Formula, Symmetry, Method, Result
ordered AgIn₀.₅Ga₀.₅, "R3̄m, No. 166", r²SCAN, unscreened Drude ħω_p 9.06 eV; smallest principal Drude plasma energy ħω_p 7.61 eV; energy of the lowest-lying plasmon 10.11 eV; −Re(ε)/Im(ε) at a wavelength of 633 nm 1.6; total solar absorptance of an opaque surface 16 %; light transmittance τv of a 10 nm layer 24 %
Sb₃Te₂S₈, "C2/m, No. 12", r2SCAN+rVV10, unscreened Drude ħω_p 2.48 eV; smallest principal Drude plasma energy ħω_p 0.48 eV; energy of the lowest-lying plasmon 18.49 eV; total solar absorptance of an opaque surface 58 %; light transmittance τv of a 10 nm layer 35 %; hyperbolic window width 0.49 eV
La₂MgP₂, "P4/mbm, No. 127", r²SCAN, unscreened Drude ħω_p 1.67 eV; energy of the lowest-lying plasmon 14.45 eV; total solar absorptance of an opaque surface 59 %; light transmittance τv of a 10 nm layer 32 %; hyperbolic window width 0.00 eV; average interband dielectric loss factor ε″ over the 800–2500 nm band 7.3
ordered Hf₀.₅Zr₀.₅Ag₃, "Pmm2, No. 25", r²SCAN, unscreened Drude ħω_p 3.90 eV; smallest principal Drude plasma energy ħω_p 3.31 eV; energy of the lowest-lying plasmon 10.43 eV; −Re(ε)/Im(ε) at a wavelength of 633 nm 0.01; total solar absorptance of an opaque surface 43 %; light transmittance τv of a 10 nm layer 28 %
SrMg₃Pd, "P2₁/m, No. 11", r²SCAN, unscreened Drude ħω_p 4.26 eV; smallest principal Drude plasma energy ħω_p 3.82 eV; energy of the lowest-lying plasmon 8.84 eV; −Re(ε)/Im(ε) at a wavelength of 633 nm 1.6; total solar absorptance of an opaque surface 24 %; light transmittance τv of a 10 nm layer 42 %
Bi₂AsSe, "R3̄m, No. 166", r2SCAN+rVV10, unscreened Drude ħω_p 7.24 eV; smallest principal Drude plasma energy ħω_p 6.24 eV; energy of the lowest-lying plasmon 6.97 eV; −Re(ε)/Im(ε) at a wavelength of 633 nm 1.0; total solar absorptance of an opaque surface 21 %; light transmittance τv of a 10 nm layer 10 %
LaGeSi, "Immm, No. 71", r²SCAN, unscreened Drude ħω_p 4.78 eV; smallest principal Drude plasma energy ħω_p 3.32 eV; energy of the lowest-lying plasmon 13.75 eV; −Re(ε)/Im(ε) at a wavelength of 633 nm 0.24; total solar absorptance of an opaque surface 41 %; light transmittance τv of a 10 nm layer 27 %
Ti6MoGa, P-6m2, r²SCAN, unscreened Drude ħω_p 3.06 eV; smallest principal Drude plasma energy ħω_p 2.52 eV; energy of the lowest-lying plasmon 17.78 eV; −Re(ε)/Im(ε) at a wavelength of 633 nm 0.21; total solar absorptance of an opaque surface 37 %; light transmittance τv of a 10 nm layer 21 %
MgAg₂Au, "I4̄m2, No. 119", r²SCAN, unscreened Drude ħω_p 8.52 eV; smallest principal Drude plasma energy ħω_p 8.42 eV; −Re(ε)/Im(ε) at a wavelength of 633 nm 5.2; total solar absorptance of an opaque surface 15 %; light transmittance τv of a 10 nm layer 52 %; hyperbolic window width 0.00 eV
Sr₂RhIr₃Si₄, "P4̄m2, No. 115", r²SCAN, unscreened Drude ħω_p 4.04 eV; smallest principal Drude plasma energy ħω_p 2.04 eV; energy of the lowest-lying plasmon 17.02 eV; −Re(ε)/Im(ε) at a wavelength of 633 nm 0.49; total solar absorptance of an opaque surface 40 %; light transmittance τv of a 10 nm layer 34 %
AgIn, "C2/m, No. 12", r²SCAN, unscreened Drude ħω_p 7.67 eV; smallest principal Drude plasma energy ħω_p 7.39 eV; energy of the lowest-lying plasmon 10.16 eV; −Re(ε)/Im(ε) at a wavelength of 633 nm 1.1; total solar absorptance of an opaque surface 21 %; light transmittance τv of a 10 nm layer 18 %
La₃CuAg₂In₃, "P6̄2m, No. 189", r²SCAN, unscreened Drude ħω_p 2.46 eV; smallest principal Drude plasma energy ħω_p 1.92 eV; energy of the lowest-lying plasmon 11.48 eV; −Re(ε)/Im(ε) at a wavelength of 633 nm 0.18; total solar absorptance of an opaque surface 42 %; light transmittance τv of a 10 nm layer 24 %